Simulation summary

Co7PtAs16O48 (C2/m) by r2SCAN+U => density 5.89 g/cm^3, decomposition energy ΔEd (compound minus competing phases) 23 meV per atom
GdGe39SbTe8Se31 (P1) by DFT-r2SCAN => density 5.27 g/cm^3, decomposition energy ΔEd (compound minus competing phases) 90 meV per atom, cohesive energy (E_coh) 3.35 eV per atom
Al3AsSe6 (P31m) by r2SCAN+rVV10 => compression modulus 27 GPa
CsAlSi (P4/nmm), (001) surface by DFT-r2SCAN => r²SCAN adsorption energy E_ads of molecularly adsorbed H2O -0.59 eV
Hf15Ti4C16As4 (R-3m) by r2SCAN+rVV10 => formation energy from the elements -1.1 eV per atom
CaMgGe (Pnma) by DFT-r2SCAN => formation energy from the elements -0.7 eV per atom
(10-1) (NH4)2ThW6(HS3)2(S2)4S2Cl12 surface (P-1), against: water by HSE06, as a correction to r2SCAN+rVV10 (remark: about 0.8 eV more on a face of like energy) => IP_HSE06 5.87 eV, HSE06 electron affinity 2.87 eV
InBO3 (R32) by DFT-r2SCAN => density 5.38 g/cm^3, cohesive energy (E_coh) 5.62 eV per atom
NaSnI3 (Pnma) by DFT-HSE06 => formation energy from the elements -0.8 eV per atom
(112) Mg6TiO8 surface (C2) by DFT-r2SCAN (remark: may be polar) => γ_surf 1.1 J/m²
(11-1) Sc7VO12 surface (C2/c) by DFT-r2SCAN => ionization potential 3.9 eV
AcVO4 (I4_1/amd) by DFT-r2SCAN => high-frequency dielectric constant ε∞ (r2SCAN) 3.67
Pt2Si3 (R3m) by DFT-r2SCAN => magnetization M 0.0 μ_B/atom
(111) Cr23C6-type Fe23B6 surface (Fm-3m) by RPBE => *NH adsorption energy ΔE from RPBE -0.57 eV, *NH2 adsorption energy ΔE from RPBE -0.54 eV, difference in adsorption energies ΔΔE_ads(NH − NH2) at the RPBE level -0.03 eV
SnIrI5 (P21), (10-1) surface by DFT-r2SCAN => γ_surf 0.0 J/m²
InTa2WSe6 (P-6) by DFT-r2SCAN => magnetization M 0.0 μ_B/atom
(10-11) NiCu8Ge3 surface (P6_3), NSP calculation by DFT-r2SCAN => γ_surf 1.2 J/m²
(10-1) AgAuSe surface (P2_1/m) by DFT-r2SCAN => ionization potential 5.3 eV
Ba2Cu3O6 (P4_22_12) by DFT-HSE06 => calculated energy band gap 1.9 eV
CaHf15C8N8 (Pm), (101) surface by DFT (LDA) => γ_surf 1.9 J/m²
KZn8GaAl10S24 (P1) by DFT-HSE06 => calculated energy band gap 4.0 eV
Li12Cu10Te11 (C2) by r2SCAN+rVV10 => modulus of rigidity (G) 33 GPa, elastic modulus 82 GPa
AlSbO4 (P-42_1m) by r2SCAN+rVV10 => magnetization M 0.0 μ_B/atom
(20-21) W3PtC2 surface (P-6m2) by DFT-r2SCAN => γ_surf 3.2 J/m²
Be3(PO4)2 (R3) by DFT-r2SCAN => modulus of rigidity (G) 78 GPa, elastic modulus 191 GPa
BaLuHO2 (P1) by DFT-r2SCAN => density 7.26 g/cm^3, cohesive energy (E_coh) 5.56 eV per atom
(311) α-Na2MoO4 surface by DFT-r2SCAN => γ_surf 0.7 J/m²
ZrCo2Al5 (I4/mmm) by DFT-r2SCAN => volume 14 Å3/atom
spinel Li2ZnMn3O8 by DFT-r2SCAN => calculated energy band gap 2.2 eV
ordered Hg0.5Cd0.25Zn0.25S (P2) by DFT-r2SCAN => elastic modulus 51 GPa
TcSn15Ge31Si16O (P1) by DFT-r2SCAN => volume 24 Å3/atom
Ca2ThF6 (P63/mmc) by r2SCAN+rVV10, harmonic => r2SCAN wavenumber of the lowest Γ-point optical phonon (negative when imaginary) 40 1/cm, maximum Γ-point phonon frequency ω_max (r²SCAN, no non-analytic term correction) 493 1/cm, lowest r2SCAN vibrational frequency among modes that double the unit cell (negative for an imaginary mode) 24 1/cm, largest imaginary phonon frequency (r2SCAN, given as negative, 0 if none) 0 1/cm, highest r2SCAN phonon frequency 493 1/cm, mean phonon wavenumber at the r²SCAN level 239 1/cm